monoclinic KVO2(SeO4)·3H2O in P21, No. 4 was studied in r2SCAN meta-GGA, where its gap slope with pressure equals 2.1 meV/GPa, its theoretical gap slope with log volume equals -0.06 eV, its theoretical least direct gap slope with log volume equals -0.09 eV and its hydrostatic bulk modulus equals 27.7 GPa.
Within r2SCAN meta-GGA, tetragonal ordered Sn0.5Ge0.5O2 in I41md, No. 109 is found to have a gap slope with pressure of 47.5 meV/GPa, a theoretical gap slope with log volume of -10.0 eV, a theoretical least direct gap slope with log volume of -10.0 eV and a hydrostatic bulk modulus of 211 GPa.
Within r²SCAN+U, triclinic Mn2FeWO6 in P1, No. 1 is found to have a gap slope with pressure of -23.5 meV/GPa, a theoretical gap slope with log volume of 3.38 eV, a log moment slope with log volume of 0.07 and a hydrostatic bulk modulus of 144 GPa.
orthorhombic C5H6N2 in P212121, No. 19 was studied in r²SCAN+rVV10, where its gap slope with pressure equals -97.0 meV/GPa, its theoretical gap slope with log volume equals 1.22 eV, its theoretical least direct gap slope with log volume equals 1.20 eV and its hydrostatic bulk modulus equals 12.6 GPa.
tetragonal AgBS2O8 in P4/ncc, No. 130 was studied in r2SCAN meta-GGA, where its gap slope with pressure equals 27.5 meV/GPa, its theoretical gap slope with log volume equals -1.07 eV, its theoretical least direct gap slope with log volume equals -1.20 eV and its hydrostatic bulk modulus equals 38.8 GPa.
rhombohedral GdCuO3 in R-3c, No. 167 was studied in r2SCAN meta-GGA, where its gap slope with pressure equals 0.8 meV/GPa, its theoretical gap slope with log volume equals -0.15 eV, its theoretical least direct gap slope with log volume equals -0.48 eV, its log moment slope with log volume equals 0.07 and its hydrostatic bulk modulus equals 188 GPa.
orthorhombic ordered CdSe0.25S0.75 in Pmn21, No. 31 was studied in r²SCAN+rVV10, where its gap slope with pressure equals 38.8 meV/GPa, its theoretical gap slope with log volume equals -2.35 eV, its theoretical least direct gap slope with log volume equals -2.35 eV and its hydrostatic bulk modulus equals 60.6 GPa.
Within r2SCAN meta-GGA, monoclinic In2CrZr2S6 in C2/m, No. 12 is found to have a gap slope with pressure of -53.0 meV/GPa, a theoretical gap slope with log volume of 2.01 eV, a theoretical least direct gap slope with log volume of 2.56 eV, a log moment slope with log volume of 0.19 and a hydrostatic bulk modulus of 37.9 GPa.
Within r2SCAN meta-GGA, orthorhombic Ga4SnS7 in Pmn21, No. 31 is found to have a gap slope with pressure of -37.2 meV/GPa, a theoretical gap slope with log volume of 0.99 eV, a theoretical least direct gap slope with log volume of 0.88 eV and a hydrostatic bulk modulus of 26.5 GPa.
Within r2SCAN meta-GGA, monoclinic BaMgB2O5 in C2, No. 5 is found to have a gap slope with pressure of 94.1 meV/GPa, a theoretical gap slope with log volume of -4.94 eV, a theoretical least direct gap slope with log volume of -5.44 eV and a hydrostatic bulk modulus of 52.5 GPa.
tetragonal ordered Cd0.5Zn0.5SiAs2 in I-4, No. 82 was studied in r2SCAN meta-GGA, where its gap slope with pressure equals 92.8 meV/GPa, its theoretical gap slope with log volume equals -6.70 eV, its theoretical least direct gap slope with log volume equals -6.70 eV and its hydrostatic bulk modulus equals 72.2 GPa.
Within r²SCAN+rVV10, orthorhombic C4H4AgN3O2 in Pca21, No. 29 is found to have a gap slope with pressure of -87.2 meV/GPa, a theoretical gap slope with log volume of 1.72 eV and a hydrostatic bulk modulus of 19.7 GPa.
trigonal CaZrTeO6 in P-31c, No. 163 was studied in r2SCAN meta-GGA, where its gap slope with pressure equals 42.0 meV/GPa, its theoretical gap slope with log volume equals -3.79 eV, its theoretical least direct gap slope with log volume equals -3.28 eV and its hydrostatic bulk modulus equals 90.2 GPa.
tetragonal RbCaAs in P4/nmm, No. 129 was studied in r²SCAN+rVV10, where its gap slope with pressure equals 152 meV/GPa, its theoretical gap slope with log volume equals -3.70 eV, its theoretical least direct gap slope with log volume equals -3.12 eV and its hydrostatic bulk modulus equals 24.4 GPa.
hexagonal perovskite rubidium magnesium hydride was studied in r2SCAN meta-GGA, where its gap slope with pressure equals 110 meV/GPa, its theoretical gap slope with log volume equals -3.51 eV, its theoretical least direct gap slope with log volume equals -4.02 eV and its hydrostatic bulk modulus equals 32.0 GPa.
Ca5As4 in Cmce was studied in r²SCAN+rVV10, where its gap slope with pressure equals -28.8 meV/GPa, its theoretical gap slope with log volume equals 1.49 eV, its theoretical least direct gap slope with log volume equals 0.58 eV and its hydrostatic bulk modulus equals 51.8 GPa.